First-principles data

Within MACE-MPA-0 (machine-learned potential), KCuH2 (C2/m) is found to have a mean atomic volume of 15.6 A^3/atom.
Ni2VP3 (Pmc21, #26) was studied in MACE-MPA-0 (machine-learned potential), where its mean atomic volume equals 12.0 A^3/atom.
HfSnS3Se (Pm, #6) was studied in rev-vdW-DF2, where its mean atomic volume equals 23.6 A^3/atom.
Within PBEsol, Sc4Ni8Pt8ZnAu3 (Fmm2, #42) is found to have a mean atomic volume of 14.6 A^3/atom.
Within HSE06, ScSbS2 (C2/c, #15) is found to have a mean atomic volume of 23.7 A^3/atom.
Co3Si4 (C2/m, #12) was studied in r2SCAN, where its mean atomic volume equals 12.3 A^3/atom.
MgZrNi2 (Amm2, #38) was studied in r2SCAN+rVV10, where its mean atomic volume equals 15.7 A^3/atom.
Within r2SCAN, Y2CoSi2 (C2/m, #12) is found to have a mean atomic volume of 18.9 A^3/atom.
Within EAM (force field), Ta2Mo (I4/mmm, #139) is found to have a mean atomic volume of 17.1 A^3/atom.
Y4RuPt3 (P4/mmm, #123) was studied in PET-OMat-S (machine-learned potential), where its mean atomic volume equals 21.0 A^3/atom.
TiHfPt2Se8 (P2/m, #10) was studied in rev-vdW-DF2, where its mean atomic volume equals 22.7 A^3/atom.
HgZn3S3Se (Cm, #8) was studied in Stillinger-Weber (force field), where its mean atomic volume equals 21.7 A^3/atom.